Calculated properties

4H-silicon carbide (P6_3mc), cobalt-on-carbon substitution, 4H polytype, quasi-cubic (k) C site, charge -1, Co relaxed off the site, like an interstitial beside a vacancy, no free-carrier scattering, 1e20 defects/cm³, averaged over directions by HSE06 (partly with r²SCAN force constants) + T-matrix and Boltzmann transport (remark: the same calculation in r2SCAN missed its lab check on dopants that give free carriers; the defect's scattering is probably a little low; from a small supercell, whose images affect the defect strongly) => lattice thermal conductivity at 300 K with defect scattering from force-constant changes only 179 W/(m K)
amorphous SiO2 with an orthorhombic HfO2(100) overlayer, O atom (bonded to 2 Si at 1.64 to 1.65 Å with an angle of 127°; 6.2 Å into the amorphous SiO2 from the interface) in a stack by PBEsol ΔSCF on HSE06 geometries (remark: atoms' shifts narrowly missed their lab check; one small model of the interface; includes this model's interface dipole) => O 1s CLS (ref. mean BE inside o-HfO2) 1.85 eV, initial-state part of the O 1s shift (relative to the mean line inside the orthorhombic HfO2) 0.20 eV, final-state (screening) part of the O 1s shift (relative to the mean line inside the orthorhombic HfO2) 1.65 eV
intermetallic Ni2Ga (P6_3/mmc), r2SCAN structure by r²SCAN with spin–orbit coupling (remark: the lattice has imaginary phonons at 295 K in one or more functionals) => ⟨v_F⟩ 4.98 ×10⁵ m/s
reaction 2 Ru(Me-amd)2(CO)2(g) + 3 SiH4(g) → Ru2Si3(s) + 6 C2H4(g) + 4 HCN(g) + 4 CO(g) + 4 H2(g) + 4 NH3(g), Me-amd: N,N'-dimethylacetamidinate by CCSD(T) with measured sublimation enthalpies and rev-vdW-DF2's formation energy of the solid => reaction enthalpy at 298 K 3.67 eV
amorphous InGaZnO4 of low density (5.53 g/cm³), In atom (bonded to 5 O; 3.79 Å from the defect) at an O vacancy holding one H (charge -1; as H on metal; the missing O was bonded to 1 Ga and 2 Zn; nearest metals Zn at 1.8 Å, Zn at 2.5 Å, Ga at 2.7 Å, Zn at 3.4 Å and Ga at 3.8 Å) by r2SCAN meta-GGA (remark: such values missed their lab check, which had only other elements; a learned potential made the glass; metals trap two of the electrons, and in HSE06 such forms are almost never as stable as charge +1) => QCC C_Q for In-115 -266 MHz, electric-field-gradient (EFG) asymmetry η 0.67
clean (0001) surface of ruthenium, RuO4 adsorbed on a full inhibitor layer of HCOOH (bound by HCOOH → CHO2* + ½ H2; 7.6 per nm²), less one molecule per cell,, 1.57 nm² cell, gas at 10 Pa by transition-state theory on rev-vdW-DF2//r²SCAN+rVV10 (remark: not checked against measurements; the inhibitors move aside, over an unknown barrier; with estimated vibrations) => base-10 logarithm of the equilibrium fractional coverage of the intact adsorbate at 250 °C, without reactions 0.0
reaction Ir(acac)2* → Ir(acac)* + acac* on Al/Ir-terminated IrAl(110), acac: acetylacetonate by rev-vdW-DF2 (remark: DFT didn't follow the whole path) => iridium-oxygen distance in the activated complex (bond being broken) 2.10 Å, modulus of the imaginary harmonic frequency of the transition structure on a rigid slab 141 cm^-1, net Bader charge of the adsorbate at the transition state -1.43 e, zero-point energy correction to the forward activation energy -0.04 eV
N(CH3)2(ads) on CoSi(100), mixed Co–Si termination, 1.17 nm² cell by rev-vdW-DF2 (remark: not checked against measurements) => average formation energy ΔE_form per adsorbed species at 0.9 adsorbates/nm², with gaseous CH4, NH3 and H2 as references 0.76 eV, average formation energy ΔE_form per adsorbed species at 1.7 adsorbates/nm², with gaseous CH4, NH3 and H2 as references 0.77 eV, average formation energy ΔE_form per adsorbed species at 2.6 adsorbates/nm², with gaseous CH4, NH3 and H2 as references 0.83 eV, average formation energy ΔE_form per adsorbed species at 3.4 adsorbates/nm², with gaseous CH4, NH3 and H2 as references 0.88 eV, average formation energy ΔE_form per adsorbed species at 4.3 adsorbates/nm², with gaseous CH4, NH3 and H2 as references 1.00 eV, average formation energy ΔE_form per adsorbed species at 5.1 adsorbates/nm², with gaseous CH4, NH3 and H2 as references 1.27 eV